Computed values

Al2CuTi (P4/mmm) by PBEsol+SOC => electronic density of states near the Fermi level (within about 0.2 eV) 0.468 states/eV per atom
La2BiSb (P4/mmm) by GGA-PBEsol => electronic density of states near the Fermi level (within about 0.2 eV) 0.136 states/eV per atom, Voigt–Reuss–Hill shear modulus 29.76 GPa, isotropic Young's modulus in the Voigt–Reuss–Hill (VRH) scheme 75.65 GPa, elastic constant C11 92.93 GPa, elastic constant C12 58.48 GPa, elastic constant C13 13.29 GPa
Ag3CaGe (P4mm), lattice fixed to that of CaPd3Ge by HSE => electronic density of states near the Fermi level (within about 0.2 eV) 0.351 states/eV per atom
InPdSb (Fmmm) by HSE => electronic density of states near the Fermi level (within about 0.2 eV) 0.318 states/eV per atom
Sn5GeSi3C (Cm), ε_biax = -3% in the (001) plane by HSE12 => electronic density of states near the Fermi level (within about 0.2 eV) 0.023 states/eV per atom, total energy per atom referenced to zero strain 19.60 meV/atom, average in-plane stress (tensile positive) -4.361 GPa
AlNi7 (I4/mmm), ε_biax = -1.5% in the (100) plane by GGA-PBEsol => electronic density of states near the Fermi level (within about 0.2 eV) 1.277 states/eV per atom, spin polarization P close to the Fermi level -66.99 %, largest atomic spin magnetic moment 0.469 Bohr magnetons, total energy per atom referenced to zero strain 4.241 meV/atom, average in-plane stress (tensile positive) -4.425 GPa
La4Ag3Zn (P4/mmm), at 4 GPa by HSE => electronic density of states near the Fermi level (within about 0.2 eV) 0.834 states/eV per atom
W3Ti2Ta (Amm2) by LDA => electronic density of states near the Fermi level (within about 0.2 eV) 1.278 states/eV per atom
Ga2ZnCoLa (I-4m2) by GGA-PBEsol => electronic density of states near the Fermi level (within about 0.2 eV) 0.972 states/eV per atom, spin polarization P close to the Fermi level -27.49 %, Voigt–Reuss–Hill shear modulus 32.43 GPa, isotropic Young's modulus in the Voigt–Reuss–Hill (VRH) scheme 87.22 GPa, elastic constant C11 144.8 GPa, elastic constant C12 61.42 GPa
V3TiC2P2 (P3m1) by r2SCAN+SOC => electronic density of states near the Fermi level (within about 0.2 eV) 0.358 states/eV per atom
WNbS2Te2 (P3m1) by rev-vdW-DF2 => electronic density of states near the Fermi level (within about 0.2 eV) 0.629 states/eV per atom
L1₂-ordered AgPt3, under uniaxial strain of -1% in the [110] direction by optB86b-vdW (remark: doubtful) => electronic density of states near the Fermi level (within about 0.2 eV) 0.941 states/eV per atom